[N12] Cd2Hg4Zn6Te3Se9 in Fmm2 (remark: doubtful: it includes the strain energy of another functional's geometry): enthalpy of mixing ΔH_mix from the Pmm2 end members CdHg2Zn3Se6 and CdHg2Zn3Te6 = 9.297 meV per atom